DFT results

Calculations on ZnAu3La2Si4 (space group P-4m2, no. 115) with r²SCAN yield a first-neighbor distance r(Au–Si) of 2.49 angstrom, a first-neighbor distance r(Zn–Si) of 2.57 angstrom and a first-neighbor distance r(La–Si) of 3.32 angstrom.
With r²SCAN, we obtain for VTaBa2S6 (space group C2/m, no. 12) a first-neighbor distance r(V–S) of 2.40 angstrom, a first-neighbor distance r(Ta–S) of 2.42 angstrom and a first-neighbor distance r(Ba–S) of 3.15 angstrom.
With r2SCAN+U, we obtain for BaV7O9 (space group P4/mmm) a first-neighbor distance r(V–O) of 1.91 angstrom and a first-neighbor distance r(Ba–O) of 2.82 angstrom.
With r²SCAN, we obtain for Co3Zn2Ga2 (space group R-3m) a first-neighbor distance r(Co–Ga) of 2.38 angstrom and a first-neighbor distance r(Co–Zn) of 2.44 angstrom.
With r²SCAN, we obtain for CuBa5 (space group Cm, no. 8) a first-neighbor distance r(Ba–Cu) of 3.25 angstrom and a first-neighbor distance r(Ba–Ba) of 4.24 angstrom.
With r2SCAN+rVV10, we obtain for ThAgLiSe3 (space group Cmcm, no. 63) a first-neighbor distance r(Ag–Se) of 2.58 angstrom, a first-neighbor distance r(Li–Se) of 2.80 angstrom and a first-neighbor distance r(Th–Se) of 2.91 angstrom.
With r²SCAN, we obtain for Ca4CePu3N8 (space group R-3m) a first-neighbor distance r(Pu–N) of 2.37 angstrom, a first-neighbor distance r(Ce–N) of 2.41 angstrom and a first-neighbor distance r(Ca–N) of 2.56 angstrom.
With r2SCAN+rVV10, we obtain for Al2SrTe4 (space group I422, no. 97) a first-neighbor distance r(Al–Te) of 2.63 angstrom and a first-neighbor distance r(Sr–Te) of 3.50 angstrom.
Calculations on MgNiGa4O8 (space group R3m) with r2SCAN+U yield a first-neighbor distance r(Ga–O) of 1.89 angstrom, a first-neighbor distance r(Mg–O) of 1.94 angstrom and a first-neighbor distance r(Ni–O) of 2.03 angstrom.
Calculations on Li6NI2Br (space group I4/m, no. 87) with r²SCAN yield a first-neighbor distance r(Li–N) of 1.92 angstrom, a first-neighbor distance r(Li–Br) of 2.72 angstrom and a first-neighbor distance r(Li–I) of 2.98 angstrom.
With r²SCAN, we obtain for AlPt4Sr2Ge3 (space group P-4m2, no. 115) a first-neighbor distance r(Pt–Ge) of 2.53 angstrom, a first-neighbor distance r(Pt–Al) of 2.54 angstrom and a first-neighbor distance r(Sr–Ge) of 3.32 angstrom.
With r²SCAN, we obtain for Ga3Ir2NiTi3 (space group P-62m, no. 189) a first-neighbor distance r(Ni–Ga) of 2.43 angstrom, a first-neighbor distance r(Ir–Ga) of 2.62 angstrom and a first-neighbor distance r(Ti–Ir) of 2.67 angstrom.
With r²SCAN, we obtain for Ag2ZnF8 (space group P4/mcc) a first-neighbor distance r(Ag–F) of 1.93 angstrom and a first-neighbor distance r(Zn–F) of 2.15 angstrom.
With r²SCAN, we obtain for InScNa2O4 (space group P2/m, no. 10) a first-neighbor distance r(Sc–O) of 2.14 angstrom, a first-neighbor distance r(In–O) of 2.19 angstrom and a first-neighbor distance r(Na–O) of 2.40 angstrom.
With r2SCAN+U+rVV10, we obtain for Ga2FeCl8 (space group C2/c, no. 15) a first-neighbor distance r(Ga–Cl) of 2.13 angstrom and a first-neighbor distance r(Fe–Cl) of 2.50 angstrom.
Calculations on CrMo2Si (space group P4_2/mmc, no. 131) with r²SCAN yield a first-neighbor distance r(Cr–Cr) of 2.36 angstrom, a first-neighbor distance r(Mo–Mo) of 2.40 angstrom and a first-neighbor distance r(Mo–Si) of 2.65 angstrom.
Calculations on AuCuF6 (space group P2_1/c, no. 14) with r²SCAN yield a first-neighbor distance r(Cu–F) of 1.91 angstrom and a first-neighbor distance r(Au–F) of 2.05 angstrom.
Calculations on InCl4 (space group C2/m) with r2SCAN+rVV10 yield a first-neighbor distance r(Cl–Cl) of 1.99 angstrom and a first-neighbor distance r(In–Cl) of 2.53 angstrom.
Calculations on LaY2Ga6 (space group P6/mmm) with r²SCAN yield a first-neighbor distance r(Ga–Ga) of 2.40 angstrom, a first-neighbor distance r(Y–Ga) of 3.23 angstrom and a first-neighbor distance r(La–Ga) of 3.25 angstrom.
With r²SCAN, we obtain for orthorhombic copper diselenide a first-neighbor distance r(Se–Se) of 2.34 angstrom and a first-neighbor distance r(Cu–Se) of 2.55 angstrom.
With r²SCAN, we obtain for Ti2NiTe4 (space group C2/m, no. 12) a first-neighbor distance r(Ni–Te) of 2.69 angstrom and a first-neighbor distance r(Ti–Te) of 2.74 angstrom.
Calculations on U2AcCs3Se6 (space group C2/m, no. 12) with r2SCAN+rVV10 yield a first-neighbor distance r(U–Se) of 2.98 angstrom, a first-neighbor distance r(Ac–Se) of 3.11 angstrom and a first-neighbor distance r(Cs–Se) of 3.56 angstrom.
Calculations on Cu4RuY5 (space group P4/mmm, no. 123) with r²SCAN yield a first-neighbor distance r(Y–Ru) of 2.94 angstrom and a first-neighbor distance r(Y–Cu) of 2.98 angstrom.
Calculations on Ni2ZnAgF8 (space group C2/m, no. 12) with r2SCAN+U yield a first-neighbor distance r(Ni–F) of 1.95 angstrom, a first-neighbor distance r(Zn–F) of 1.96 angstrom and a first-neighbor distance r(Ag–F) of 2.11 angstrom.
Calculations on In4NiLa (space group Cmcm, no. 63) with r²SCAN yield a first-neighbor distance r(Ni–In) of 2.53 angstrom, a first-neighbor distance r(In–In) of 2.90 angstrom and a first-neighbor distance r(La–In) of 3.28 angstrom.
Calculations on Sn2BaF6 (space group C2/c, no. 15) with r²SCAN yield a first-neighbor distance r(Sn–F) of 2.05 angstrom and a first-neighbor distance r(Ba–F) of 2.69 angstrom.
With r²SCAN, we obtain for ScHTe (space group P-6m2, no. 187) a first-neighbor distance r(Sc–H) of 2.19 angstrom and a first-neighbor distance r(Sc–Te) of 2.97 angstrom.
Calculations on PtFe3As4 (space group Pm, no. 6) with r²SCAN yield a first-neighbor distance r(Fe–As) of 2.35 angstrom and a first-neighbor distance r(Pt–As) of 2.51 angstrom.
With r²SCAN, we obtain for Ti2Sc4C3S3 (space group C2/c, no. 15) a first-neighbor distance r(Ti–C) of 2.14 angstrom, a first-neighbor distance r(Sc–C) of 2.30 angstrom and a first-neighbor distance r(Sc–S) of 2.59 angstrom.
With r²SCAN, we obtain for PaMgSbO6 (space group P-31c, no. 163) a first-neighbor distance r(Sb–O) of 1.98 angstrom, a first-neighbor distance r(Mg–O) of 2.08 angstrom and a first-neighbor distance r(Pa–O) of 2.20 angstrom.
With r2SCAN+rVV10, we obtain for ThAgKS3 (space group Cmcm, no. 63) a first-neighbor distance r(Ag–S) of 2.49 angstrom, a first-neighbor distance r(Th–S) of 2.81 angstrom and a first-neighbor distance r(K–S) of 3.18 angstrom.
Calculations on ScHBr2 (space group P63/mmc) with r2SCAN+rVV10 yield a first-neighbor distance r(Sc–H) of 2.07 angstrom and a first-neighbor distance r(Sc–Br) of 2.77 angstrom.